{"formula": "Nb₄BC₇", "sg": "#187", "xc": "DFT (PBEsol)", "remark": "doubtful: the cell and its end members may not have kept one structure", "alloy formation enthalpy from the P63/mmc parent compounds NbB₂ and NbC₂ [meV atom⁻¹]": -64.48}
{"formula": "Nb₄B₇C", "sg": "#187", "xc": "r2SCAN meta-GGA", "remark": "doubtful: the cell and its end members may not have kept one structure", "alloy formation enthalpy from the P63/mmc parent compounds NbB₂ and NbC₂ [meV atom⁻¹]": -0.092}